First-principles data

With LAK on r2SCAN geometries, we obtain for a Ga atom (bonded to 4 O; to 5 O without the defect; 2.51 Å from the defect) at an O vacancy (charge 0; the missing O was bonded to 3 In and 1 Ga; nearest metals In at 1.5 Å, In at 2.1 Å, Ga at 2.5 Å, In at 2.8 Å and Ga at 3.5 Å) in InGaZnO4 in the amorphous phase (remark: such values missed their lab check; a learned potential made the glass) a quadrupole coupling C_Q of ⁷¹Ga of 9.8 MHz.